{"formula": "Mn at the Σ5 CSL twist boundary on the (001) plane of fcc Ir", "case": "substituted for Ir, areal solute concentration 2.71 atoms/nm²", "xc": "r2SCAN + Landauer transport", "remark": "this method missed its lab check on pure metals' clean boundaries; what a magnetic solute adds depends strongly on the functional; may not be converged", "specific resistance of one spin channel alone (spin up) [fΩ m²]": 1.44, "specific resistance of one spin channel alone (spin down) [fΩ m²]": 1.64}